First-principles data

Calculations on a stack of 6 WSe$_{2}$ monolayers in AbA BcB CaC BcB CaC AbA order (stacking written from the bottom layer up, anion sites capitalized) with rev-vdW-DF2 (remark: not checked against measurements) yield a VBM relative to the vacuum level above of -5.151 eV and a vacuum-aligned CBM (top-side vacuum reference) of -4.120 eV.

Calculations on a bilayer of MoSiGeN4 (N-Si-N-Mo-N-Ge-N from the bottom) on MoSi2N4 in AbBcBbA CaAbAaC stacking (sites lettered from the bottom, anions in capitals, strained to a common lattice) with DFT-LDA (remark: not checked against measurements) yield a VBM relative to the vacuum level above of -6.020 eV and a vacuum-aligned CBM (top-side vacuum reference) of -4.634 eV.